Task: estimate the HSE06 result for Ga2SiTe (No. 122).
Answer: calculated minimum direct band gap 1.57 eV

Task: estimate the HSE06 result for rock-salt BaO (Fm-3m).
Answer: calculated minimum direct band gap 3.32 eV
Measurements on it find a smallest direct gap of 3.98 eV (NaCl type, single crystal, 2 K, direct gap at X point).

Task: estimate the HSE06 result for Ba4Fe4O11 (No. 38).
Answer: calculated minimum direct band gap 2.18 eV

Task: estimate the HSE06 result for Cr8O21 (No. 2).
Answer: calculated minimum direct band gap 2.59 eV

Task: estimate the HSE06 result for monazite-type LaAsO4 (No. 14).
Answer: calculated minimum direct band gap 6.51 eV, calculated band gap in the presence of spin-orbit coupling 6.41 eV, ρ 5.53 g cm⁻³ and energy above the convex hull of competing phases -168 meV/atom

Q: What does HSE06 give for NaC6H3O4N2·2H2O (No. 2)?
A: The calculated minimum direct band gap is 4.35 eV.

Q: What does HSE06 give for ordered ZnSe0.5S0.5 (No. 115)?
A: The calculated minimum direct band gap is 2.68 eV, the ρ is 4.67 g cm⁻³ and the energy above the convex hull of competing phases is 11 meV/atom.

Q: What does HSE06 give for beta-GaO(OH) (Pmn21)?
A: The calculated minimum direct band gap is 5.21 eV.
Experiment gives GaO(OH) (α, orthorhombic, Pnma) an optical gap of 5.27 eV (direct allowed, sol-gel film on quartz annealed at 300 C, UV-VIS absorption).

Q: What does HSE06 give for Ba3N2 (No. 167)?
A: The calculated minimum direct band gap is 0.81 eV.

Q: What does r²SCAN+U give for LiFeO2 (Pna21)?
A: The calculated minimum direct band gap is 3.63 eV.

Q: What does HSE06 give for BiAsO4 (No. 88)?
A: The calculated minimum direct band gap is 4.55 eV.

Q: What does HSE06 give for Cs2TeO4 (No. 62)?
A: The calculated minimum direct band gap is 4.92 eV.

Task: estimate the HSE06 result for Cu2HgGeTe2Se2 (No. 5).
Answer: calculated minimum direct band gap 0.42 eV and calculated band gap in the presence of spin-orbit coupling 0.30 eV

Task: estimate the HSE06 result for Cs2ZrF6 (No. 164).
Answer: calculated minimum direct band gap 9.22 eV and calculated band gap in the presence of spin-orbit coupling 9.17 eV

Task: estimate the HSE06 result for Ba2SiTe4 (No. 11).
Answer: calculated minimum direct band gap 1.83 eV and calculated band gap in the presence of spin-orbit coupling 1.60 eV

Task: estimate the HSE06 result for CN (P63/mmc).
Answer: calculated minimum direct band gap 3.03 eV